{"formula": "anatase polymorph of TiO2 with 1 Sc and 1 V incorporated substitutionally at Ti sites for every 16 formula units", "case": "lowest-energy configuration found, zero stress, space group P1, axes of the ideal anatase cell with a ≤ b", "xc": "r2SCAN+rVV10", "remark": "this method missed its lab check; the cell is polar, so this may be a frozen ferroelectric's response", "relative contribution of the soft mode to the lattice dielectric constant along c": 0.40}